First-principles data

HSE06 on r²SCAN geometries gives a Zn atom (bonded to 4 O; 2.83 Å from the defect) at interstitial H (charge -1; as a hydroxyl; nearest metals Ga at 2.5 Å, In at 2.6 Å, Zn at 2.8 Å, Zn at 2.9 Å and In at 3.1 Å) in amorphous InGaZnO<sub>4</sub> (a-InGaZnO<sub>4</sub>) (remark: such values missed their lab check; a learned potential made the glass; it may ionize in a larger cell; metals trap two of the electrons, and in HSE06 such forms are almost never as stable as charge +1) an electric quadrupole interaction constant C_Q(⁶⁷Zn) of 19.0 MHz.